First-principles data

Formula & Symmetry & Theory & Remark & Result \\
\hline
LaNi$_{3}$Si$_{2}$ & P6$_{3}$/mmc, #194 & SevenNet-l3i5 (machine-learned potential) & - & elastic stiffness coefficient c$_{11}$ 167.6 GPa; elastic stiffness coefficient c$_{12}$ 173.9 GPa; elastic stiffness coefficient c$_{13}$ 83.88 GPa; elastic stiffness coefficient c$_{33}$ 157.9 GPa; elastic stiffness coefficient c$_{44}$ 30.40 GPa \\
Ir$_{2}$CuO$_{6}$ & P4$_{2}$/mnm, #136 & SevenNet-l3i5 (machine-learned potential) & - & elastic stiffness coefficient c$_{11}$ 210.6 GPa; elastic stiffness coefficient c$_{12}$ 256.7 GPa; elastic stiffness coefficient c$_{13}$ 211.0 GPa; elastic stiffness coefficient c$_{33}$ 451.8 GPa; elastic stiffness coefficient c$_{44}$ 77.99 GPa \\
V5GaAl2 & I4/mmm & GGA-PBEsol & doubtful: the cell is unstable against strain in DFT & elastic stiffness coefficient c$_{11}$ 171.6 GPa; elastic stiffness coefficient c$_{12}$ 207.2 GPa; elastic stiffness coefficient c$_{13}$ 122.4 GPa; elastic stiffness coefficient c$_{33}$ 267.9 GPa; elastic stiffness coefficient c$_{44}$ 97.13 GPa \\
Ag$_{3}$InTiSe$_{4}$ & P-43m, #215 & MACE-MPA-0 (machine-learned potential) & - & elastic stiffness coefficient c$_{11}$ 43.07 GPa; elastic stiffness coefficient c$_{12}$ 26.91 GPa; elastic stiffness coefficient c$_{44}$ -8.59 GPa \\
La$_{2}$IrRhB$_{2}$N$_{2}$ & P-4m2, #115 & PET-OMAD-S (machine-learned potential) & - & elastic stiffness coefficient c$_{11}$ 225.4 GPa; elastic stiffness coefficient c$_{12}$ 121.4 GPa; elastic stiffness coefficient c$_{13}$ 90.52 GPa; elastic stiffness coefficient c$_{33}$ 283.9 GPa; elastic stiffness coefficient c$_{44}$ -49.60 GPa \\
NaAuC$_{2}$ & P-6m2, #187 & PET-OMAD-S (machine-learned potential) & - & elastic stiffness coefficient c$_{11}$ 17.28 GPa; elastic stiffness coefficient c$_{12}$ 17.66 GPa; elastic stiffness coefficient c$_{13}$ 3.06 GPa; elastic stiffness coefficient c$_{33}$ 464.3 GPa; elastic stiffness coefficient c$_{44}$ 0.82 GPa \\
TaAu2Cu & P4mm & EAM (force field) & - & elastic stiffness coefficient c$_{11}$ 231.0 GPa; elastic stiffness coefficient c$_{12}$ 82.43 GPa; elastic stiffness coefficient c$_{13}$ 143.8 GPa; elastic stiffness coefficient c$_{33}$ 182.1 GPa; elastic stiffness coefficient c$_{44}$ 51.39 GPa \\
CsCl-type PdMg & - & PET-OMAD-S (machine-learned potential) & - & elastic stiffness coefficient c$_{11}$ 91.06 GPa; elastic stiffness coefficient c$_{12}$ 100.3 GPa; elastic stiffness coefficient c$_{44}$ 62.77 GPa \\
Rb2HgGeSe4 & I-4 & GGA-PBEsol & doubtful: the cell is unstable against strain in DFT & elastic stiffness coefficient c$_{11}$ 40.78 GPa; elastic stiffness coefficient c$_{12}$ 27.69 GPa; elastic stiffness coefficient c$_{13}$ 15.24 GPa; elastic stiffness coefficient c$_{33}$ 21.59 GPa; elastic stiffness coefficient c$_{44}$ 7.87 GPa \\
Au$_{4}$InSnSb$_{2}$ & I4/mmm, #139 & GGA-PBEsol & - & elastic stiffness coefficient c$_{11}$ 184.1 GPa; elastic stiffness coefficient c$_{12}$ 35.45 GPa; elastic stiffness coefficient c$_{13}$ 48.84 GPa; elastic stiffness coefficient c$_{33}$ 168.2 GPa; elastic stiffness coefficient c$_{44}$ -2.47 GPa \\
TaAu4 & I4/mmm & EAM (force field) & doubtful: it relaxed to a cell whose proportions differ from the given one's by over 8% & elastic stiffness coefficient c$_{11}$ 237.2 GPa; elastic stiffness coefficient c$_{12}$ 94.03 GPa; elastic stiffness coefficient c$_{13}$ 138.5 GPa; elastic stiffness coefficient c$_{33}$ 170.9 GPa; elastic stiffness coefficient c$_{44}$ 34.10 GPa \\
Ta$_{5}$Ru$_{3}$ & P4/mmm, #123 & GGA-PBEsol & doubtful: the cell is unstable against strain in DFT & elastic stiffness coefficient c$_{11}$ 250.7 GPa; elastic stiffness coefficient c$_{12}$ 304.0 GPa; elastic stiffness coefficient c$_{13}$ 221.1 GPa; elastic stiffness coefficient c$_{33}$ 323.8 GPa; elastic stiffness coefficient c$_{44}$ 97.19 GPa \\
Ti$_{3}$CuZn$_{2}$ & P4/mmm, #123 & GGA-PBEsol & doubtful: the cell is unstable against strain in DFT & elastic stiffness coefficient c$_{11}$ 117.9 GPa; elastic stiffness coefficient c$_{12}$ 136.2 GPa; elastic stiffness coefficient c$_{13}$ 120.5 GPa; elastic stiffness coefficient c$_{33}$ 165.9 GPa; elastic stiffness coefficient c$_{44}$ 99.21 GPa \\
tetragonal scheelite LuNbO$_{4}$ & - & MACE-MPA-0 (machine-learned potential) & doubtful: the cell is unstable against strain in DFT & elastic stiffness coefficient c$_{11}$ 271.7 GPa; elastic stiffness coefficient c$_{12}$ 123.6 GPa; elastic stiffness coefficient c$_{13}$ 72.14 GPa; elastic stiffness coefficient c$_{33}$ 209.1 GPa; elastic stiffness coefficient c$_{44}$ 35.02 GPa \\
NaF$_{3}$ & R-3m, #166 & GGA-PBEsol & - & elastic stiffness coefficient c$_{11}$ 33.40 GPa; elastic stiffness coefficient c$_{12}$ 18.93 GPa; elastic stiffness coefficient c$_{13}$ 24.76 GPa; elastic stiffness coefficient c$_{33}$ 77.63 GPa; elastic stiffness coefficient c$_{44}$ 0.82 GPa \\
Mg$_{2}$YAu$_{2}$ & I4/mmm, #139 & PET-OMat-S (machine-learned potential) & - & elastic stiffness coefficient c$_{11}$ 72.65 GPa; elastic stiffness coefficient c$_{12}$ 74.36 GPa; elastic stiffness coefficient c$_{13}$ 63.31 GPa; elastic stiffness coefficient c$_{33}$ 123.3 GPa; elastic stiffness coefficient c$_{44}$ 20.39 GPa \\